Relaxed structures from a DFT study of Sc on Ga's site next to interstitial F in GaN (P63mc)

They can include metastable forms and reference structures, such as a clean host or a free molecule. Learned potentials proposed many of the starting structures, and made any amorphous part.

A periodic cell (FGa77N78Sc, charge -1), relaxed in HSE06:
157
Lattice="11.1438 -2.7574 5.1846 -1.592 -8.2721 10.3692 6.3679 -5.5148 -10.3692" pbc="T T T"
N 7.956 -6.435 -8.428
Ga 6.363 -7.345 -7.788
N 12.703 -7.362 -5.826
N 6.363 -7.348 -5.833
N 9.54 -7.35 -5.833
N 4.745 -4.616 -5.776
Ga 6.374 -9.186 -5.202
Ga 4.77 -6.449 -5.17
Ga 7.953 -6.434 -5.185
Ga 11.128 -6.442 -5.178
N 6.383 -9.183 -3.262
N 9.566 -9.182 -3.255
N 12.731 -9.196 -3.233
N 15.899 -9.211 -3.231
N 4.775 -6.446 -3.221
N 7.957 -6.435 -3.232
N 11.132 -6.437 -3.228
N 3.179 -3.684 -3.221
N 6.363 -3.681 -3.236
Ga 4.77 -10.069 -2.634
Ga 7.975 -10.104 -2.616
Ga 11.14 -10.111 -2.593
Ga 14.317 -10.121 -2.593
Ga 6.371 -7.359 -2.585
Ga 9.544 -7.354 -2.591
Ga 12.717 -7.357 -2.589
Ga 4.776 -4.603 -2.595
Ga 7.957 -4.596 -2.6
Ga 15.865 -7.384 -2.543
N 6.481 -12.997 -0.74
N 8.029 -10.075 -0.7
N 4.723 -9.949 -0.738
N 11.144 -4.596 -0.65
N 11.163 -10.111 -0.64
N 14.326 -10.112 -0.643
N 12.729 -7.353 -0.635
N 3.16 -7.313 -0.639
N 6.383 -7.327 -0.638
N 9.559 -7.338 -0.639
N 4.784 -4.603 -0.641
N 7.965 -4.589 -0.646
N 3.21 -1.877 -0.642
Sc 4.798 -11.937 -0.041
Ga 7.976 -11.948 0.003
Ga 11.153 -11.95 0.002
Ga 14.321 -11.949 -0.019
Ga 6.381 -9.183 0.004
Ga 9.569 -9.183 -0.014
Ga 12.74 -9.191 0.002
Ga 4.781 -6.439 -0.002
Ga 7.965 -6.425 0.003
Ga 11.142 -6.429 0
Ga 14.315 -6.436 0.015
Ga 3.192 -3.695 -0.004
Ga 6.371 -3.679 -0.006
Ga 1.615 -0.961 -0.022
F 6.348 -11.044 0.758
N 14.31 -11.935 1.92
N 3.182 -9.19 1.944
N 9.552 -9.192 1.948
N 3.181 -3.673 1.949
N 6.372 -3.681 1.95
N 9.555 -3.682 1.938
N 9.562 -14.722 1.952
N 8.047 -11.999 2.019
N 11.164 -11.952 1.957
N 12.73 -9.188 1.955
N 6.369 -9.093 2.018
N 1.587 -6.432 1.954
N 4.768 -6.416 1.953
N 7.967 -6.417 1.957
N 11.139 -6.437 1.954
N 4.685 -11.999 2.101
Ga 6.37 -12.856 2.601
Ga 9.594 -12.892 2.623
Ga 12.747 -12.869 2.589
Ga 4.787 -10.112 2.602
Ga 7.948 -10.118 2.583
Ga 11.138 -10.114 2.589
Ga 14.32 -10.109 2.594
Ga 3.187 -7.355 2.583
Ga 9.544 -7.358 2.589
Ga 12.728 -7.354 2.595
Ga 6.367 -7.306 2.623
Ga 1.591 -4.592 2.582
Ga 4.772 -4.587 2.587
Ga 7.966 -4.591 2.592
Ga 11.143 -4.598 2.586
Ga 3.18 -1.83 2.582
Ga 6.369 -1.847 2.59
N 14.213 -15.689 4.506
N 12.724 -12.871 4.546
N 1.598 -10.118 4.539
N 11.136 -10.112 4.547
N 3.185 -7.355 4.536
N 9.544 -7.36 4.546
N 12.725 -7.346 4.548
N 1.595 -4.593 4.531
N 4.771 -4.596 4.539
N 7.941 -4.619 4.545
N 11.131 -4.606 4.541
N 6.37 -12.873 4.565
N 9.563 -12.879 4.577
N 4.77 -10.106 4.565
N 7.955 -10.112 4.551
N 6.359 -7.34 4.575
Ga 12.7 -14.719 5.183
Ga 4.765 -11.955 5.168
Ga 7.961 -11.952 5.18
Ga 11.144 -11.95 5.193
Ga 14.306 -11.909 5.166
Ga 3.182 -9.191 5.185
Ga 6.364 -9.19 5.18
Ga 9.543 -9.197 5.181
Ga 12.718 -9.178 5.185
Ga 1.598 -6.431 5.166
Ga 4.766 -6.43 5.189
Ga 7.954 -6.443 5.193
Ga 11.132 -6.435 5.182
Ga 3.185 -3.671 5.17
Ga 6.361 -3.682 5.181
Ga 9.525 -3.696 5.181
N 12.706 -14.715 7.141
N 7.959 -11.948 7.139
N 11.146 -11.948 7.145
N 3.179 -9.192 7.139
N 6.365 -9.196 7.139
N 9.55 -9.193 7.137
N 1.606 -6.43 7.107
N 4.771 -6.433 7.139
N 7.956 -6.444 7.145
N 11.138 -6.434 7.136
Ga 0.031 -7.385 7.733
Ga 9.55 -12.87 7.768
Ga 12.743 -12.875 7.769
Ga 1.592 -10.117 7.777
Ga 4.772 -10.116 7.77
Ga 7.958 -10.111 7.774
Ga 11.142 -10.11 7.776
Ga 3.181 -7.352 7.782
Ga 6.359 -7.359 7.771
Ga 9.551 -7.357 7.777
N 4.78 -10.117 9.724
N 7.964 -10.108 9.73
N 11.143 -10.111 9.729
N 3.217 -7.36 9.729
N 6.371 -7.358 9.719
N 9.554 -7.355 9.729
Ga 11.147 -11.959 10.347
Ga 7.963 -11.949 10.357
Ga 3.189 -9.193 10.366
Ga 6.365 -9.192 10.359
Ga 9.553 -9.192 10.377
N 11.145 -11.981 12.286
N 6.36 -9.19 12.309
N 9.553 -9.191 12.339
Ga 7.939 -10.122 12.946
